Simulation summary

Task: estimate the r²SCAN result for an O vacancy holding one H in amorphous In-W-Zn oxide (In:W:Zn = 3:1:2) (charge 0, with H bonded to Zn at 1.60 Å, Zn at 2.01 Å, and 2.58 Å from the nearest O) (remark: a learned potential made the glass).
Answer: H Bader charge -0.41 e

Q: What does r²SCAN give for an O vacancy holding one H in amorphous In-Hf-Zn oxide (In:Hf:Zn = 3:1:2) (charge 0, with H bonded to In at 1.90 Å, In at 2.16 Å, Hf at 2.32 Å, and 2.67 Å from the nearest O) (remark: a learned potential made the glass)?
A: The H Bader charge is -0.52 e.